First-principles data

Compound	System	Method	Remark	Result
B2H6 adsorbed on α-cristobalite SiO2(101) with 4.9 F per nm²	coverage 0.61 per nm², intact	r2SCAN+rVV10	-	surface deformation energy 0.00 eV; adsorbate deformation energy 0.00 eV; interaction energy (E_int) of the distorted fragments, adsorbate and surface -0.25 eV; E_ads,nl (nonlocal dispersion part of the adsorption energy) -0.15 eV
SiHCl3 adsorbed on the clean Pd(111) surface	coverage 0.95 per nm², intact	r2SCAN+rVV10	at best metastable, as a reacted form is lower in r2SCAN+rVV10	surface deformation energy 0.01 eV; adsorbate deformation energy 0.00 eV; interaction energy (E_int) of the distorted fragments, adsorbate and surface -0.86 eV; E_ads,nl (nonlocal dispersion part of the adsorption energy) -0.49 eV; ΔE_ZPE on adsorption 0.01 eV; maximum adsorbate vibrational wavenumber (harmonic approximation) 2300 1/cm
azabenzene on bare ZrN(100)	coverage 0.73 per nm², intact	r2SCAN+rVV10	-	surface deformation energy 0.91 eV; adsorbate deformation energy 1.71 eV; interaction energy (E_int) of the distorted fragments, adsorbate and surface -4.94 eV; E_ads,nl (nonlocal dispersion part of the adsorption energy) -0.49 eV
acetic acid molecule adsorbed on the bare (100) surface of NiO	coverage 0.73 per nm², intact	r2SCAN+rVV10	no Hubbard U; at best metastable, as a reacted form is lower in r2SCAN+rVV10	surface deformation energy 0.18 eV; adsorbate deformation energy 0.35 eV; interaction energy (E_int) of the distorted fragments, adsorbate and surface -1.82 eV; E_ads,nl (nonlocal dispersion part of the adsorption energy) -0.25 eV
MoCl5 adsorbed on the clean Ta(110) surface	coverage 0.81 per nm², intact	r2SCAN+rVV10	at best metastable, as a reacted form is lower in r2SCAN+rVV10	surface deformation energy 0.37 eV; adsorbate deformation energy 3.11 eV; interaction energy (E_int) of the distorted fragments, adsorbate and surface -12.35 eV; E_ads,nl (nonlocal dispersion part of the adsorption energy) -0.92 eV; ΔE_ZPE on adsorption 0.02 eV; maximum adsorbate vibrational wavenumber (harmonic approximation) 352 1/cm
InMe3 adsorbed on Cu(100), with half a layer of Cl in fourfold hollows (c(2×2))	coverage 0.99 per nm², intact	r2SCAN+rVV10	-	surface deformation energy 0.00 eV; adsorbate deformation energy 0.01 eV; interaction energy (E_int) of the distorted fragments, adsorbate and surface -0.54 eV; E_ads,nl (nonlocal dispersion part of the adsorption energy) -0.34 eV
ClF3 on an aminated monoclinic HfO2(001) slab with 3.8 bridging NH2 and 3.8 bridging OH per nm²	coverage 0.95 per nm², intact	r2SCAN+rVV10	the surface is metastable, as it has a lower form; at best metastable, as a reacted form is lower in r2SCAN+rVV10	surface deformation energy 0.51 eV; adsorbate deformation energy 0.38 eV; interaction energy (E_int) of the distorted fragments, adsorbate and surface -1.77 eV; E_ads,nl (nonlocal dispersion part of the adsorption energy) -0.29 eV; ΔE_ZPE on adsorption 0.02 eV; maximum adsorbate vibrational wavenumber (harmonic approximation) 627 1/cm
O2 adsorbed on the clean Re(0001) surface	coverage 0.95 per nm², intact	r2SCAN+rVV10	at best metastable, as a reacted form is lower in r2SCAN+rVV10	surface deformation energy 0.93 eV; adsorbate deformation energy 0.11 eV; interaction energy (E_int) of the distorted fragments, adsorbate and surface -2.11 eV; E_ads,nl (nonlocal dispersion part of the adsorption energy) -0.10 eV; ΔE_ZPE on adsorption 0.06 eV; maximum adsorbate vibrational wavenumber (harmonic approximation) 1330 1/cm
SiH2Cl2 adsorbed on the clean adatom–rest-atom reconstructed Ge(111)-(2×2) surface	coverage 0.60 per nm², intact	r2SCAN+rVV10	at best metastable, as a reacted form is lower in r2SCAN+rVV10	surface deformation energy 0.00 eV; adsorbate deformation energy 0.00 eV; interaction energy (E_int) of the distorted fragments, adsorbate and surface -0.40 eV; E_ads,nl (nonlocal dispersion part of the adsorption energy) -0.26 eV; ΔE_ZPE on adsorption 0.01 eV; maximum adsorbate vibrational wavenumber (harmonic approximation) 2271 1/cm
CoCp(CO)2 adsorbed on W(110), with half a layer of O in threefold hollows (2×1)	coverage 0.88 per nm², intact	r2SCAN+rVV10	at best metastable, as a reacted form is lower in r2SCAN+rVV10	surface deformation energy 0.75 eV; adsorbate deformation energy 3.59 eV; interaction energy (E_int) of the distorted fragments, adsorbate and surface -6.40 eV; E_ads,nl (nonlocal dispersion part of the adsorption energy) -0.90 eV
AlEt3 adsorbed on Si(111), with one Cl on each top Si atom	coverage 0.87 per nm², intact	r2SCAN+rVV10	-	surface deformation energy 0.00 eV; adsorbate deformation energy 0.00 eV; interaction energy (E_int) of the distorted fragments, adsorbate and surface -0.52 eV; E_ads,nl (nonlocal dispersion part of the adsorption energy) -0.37 eV
HNMe2 adsorbed on GaN(0001), with three Cl for every four top Ga atoms	coverage 0.95 per nm², intact	r2SCAN+rVV10	the slab has an unscreened polarization field	surface deformation energy 0.01 eV; adsorbate deformation energy 0.00 eV; interaction energy (E_int) of the distorted fragments, adsorbate and surface -0.34 eV; E_ads,nl (nonlocal dispersion part of the adsorption energy) -0.19 eV